Computed values

* HfGeTe4 [No. 36], conduction-band electrons: HSE06+SOC maximum PF/τ at 300 K 8.1 ×10¹⁰ W/(m K² s), maximum PF/τ at 600 K 20 ×10¹⁰ W/(m K² s), maximum PF/τ at 900 K 30 ×10¹⁰ W/(m K² s)
* BaAu [No. 62]: r²SCAN relative increase in electrical resistivity with temperature at 300 K 0.34 % per K, electrical resistivity at 77 K 12 uOhm cm, 8 nm wire resistivity at 300 K along the best of three axes 61 uOhm cm, current-weighted MFP at 300 K 5.8 nm, Drude lifetime τ_D at T = 300 K 12 fs, electronic part of the thermal conductivity at 300 K derived from the electrical resistivity via the W–F law 15 W/mK
* La2Be2GeO7 [P-421m], holes: r2SCAN+SOC absolute Seebeck coefficient S(T = 300 K) at doping level N = 1e+18 cm⁻³ 610 μV K⁻¹, absolute Seebeck coefficient S(T = 300 K) at doping level N = 1e+19 cm⁻³ 413 μV K⁻¹, absolute Seebeck coefficient S(T = 300 K) at doping level N = 1e+20 cm⁻³ 222 μV K⁻¹, absolute Seebeck coefficient S(T = 300 K) at doping level N = 1e+21 cm⁻³ 71 μV K⁻¹
* CoSbS3 [No. 62]: r²SCAN Co a-axis RMS displacement at 298 K 0.078 Å, rms displacement u_rms of Co along [010] at T = 298 K 0.068 Å, root-mean-square displacement of cobalt along the c axis at 298 K 0.080 Å, Sb a-axis RMS displacement at 298 K 0.110 Å, rms displacement u_rms of Sb along [010] at T = 298 K 0.089 Å, root-mean-square displacement of antimony along the c axis at 298 K 0.152 Å
* ZnNi2F6 [P42/mnm]: r2SCAN+U and HSE06 ν of the strongest IR band 425 cm⁻¹, maximum IR mode intensity 886 km/mol, sum of infrared (IR) band intensities 1940 km/mol, highest infrared-active longitudinal optical mode frequency 540 cm⁻¹
* WAl12 [No. 204], temperature: 600 K: r²SCAN median mean free path (MFP) of heat-conducting phonons 10 nm, median velocity of the phonons responsible for heat conduction 3.5 km s⁻¹, median relaxation time τ of the heat carriers 2.7 ps
* AgGa2AsSe2 [No. 119]: r2SCAN+rVV10 1D u_rms(Ag) at 0 K 0.057 Å, 1D u_rms(Ga) at 0 K 0.044 Å, 1D u_rms(As) at 0 K 0.041 Å, 1D u_rms(Se) at 0 K 0.045 Å
* coesite (SiO2): r²SCAN average vibrational frequency of the silicon atoms 607 cm⁻¹, average vibrational frequency of the oxygen atoms 548 cm⁻¹
* Lu3AlO6 [No. 36]: r²SCAN C44 68.8 GPa, C55 61.4 GPa, C66 56.7 GPa
* Sr2Zn2As3 [No. 12], valence-band holes: r2SCAN+SOC (remark: The undoped crystal's own electrons and holes change the coefficient by 10 μV/K or more up to 10¹⁹ per cm³ at 600 K and up to 10¹⁹ at 900 K, and the second set's often at heavier doping and lower temperature too. Those values hang on the gap, and on giving electrons and holes the same relaxation time. r2SCAN usually makes a gap too narrow. HSE06 gives these bands a gap of 0.65 eV) absolute Seebeck coefficient S(T = 900 K) at doping level N = 1e+18 cm⁻³ 23 μV K⁻¹, absolute Seebeck coefficient S(T = 900 K) at doping level N = 1e+19 cm⁻³ 120 μV K⁻¹, absolute Seebeck coefficient S(T = 900 K) at doping level N = 1e+20 cm⁻³ 184 μV K⁻¹, absolute Seebeck coefficient S(T = 900 K) at doping level N = 1e+21 cm⁻³ 33 μV K⁻¹
* Bi3Al5S12 [No. 230], temperature: 300 K: r²SCAN percentage ratio of third-order to harmonic forces under classical thermal sampling 17, four-phonon share of heat-carrying phonon scattering in per cent 11, 100 × κ_C/(κ_P + κ_C) 68
* As2Se3 [No. 166], valence-band holes: r2SCAN+SOC (remark: The undoped crystal's own electrons and holes change the coefficient by 10 μV/K or more up to 10¹⁸ per cm³ at 600 K and up to 10¹⁹ at 900 K, and the second set's often at heavier doping and lower temperature too. Those values, of which some even have their sign reversed, hang on the gap, and on giving electrons and holes the same relaxation time. r2SCAN usually makes a gap too narrow. HSE06 gives these bands a gap of 0.74 eV) maximum PF/τ at 300 K 25 ×10¹⁰ W/(m K² s), maximum PF/τ at 600 K 60 ×10¹⁰ W/(m K² s), maximum PF/τ at 900 K 90 ×10¹⁰ W/(m K² s)
* SrCu(SO4)2 [No. 2], temperature: 300 K: r²SCAN lattice thermal conductivity (k_L) 1.8 W/mK, phonon thermal conductivity of the isotopically pure crystal 1.8 W/mK, κ_lat (grain size 100 nm) 1.6 W/mK, lattice component of thermal diffusivity 0.76 mm²/s, ρc_v 2.33 MJ/(m³ K), C_v-weighted anharmonic phonon linewidth as % of frequency 4.2
* Mn5Ge3 [No. 193]: r²SCAN (remark: without LO-TO splitting) highest Γ-point phonon frequency 347 cm⁻¹
* TiGeO4 [No. 65], conduction-band electrons: HSE06+SOC maximum PF/τ at 300 K 3.4 ×10¹⁰ W/(m K² s), maximum PF/τ at 600 K 10 ×10¹⁰ W/(m K² s), maximum PF/τ at 900 K 22 ×10¹⁰ W/(m K² s)
* As2SeS2 [No. 14]: r2SCAN+SOC (remark: The undoped crystal's own electrons and holes change the coefficient by 10 μV/K or more up to 10¹⁸ per cm³ at 900 K, and the second set's often at heavier doping and lower temperature too. Those values hang on the gap, and on giving electrons and holes the same relaxation time. r2SCAN usually makes a gap too narrow. HSE06 gives these bands a gap of 1.80 eV) 600 K intrinsic carrier concentration 4e+14 cm⁻³, 900 K intrinsic carrier concentration 5.4e+16 cm⁻³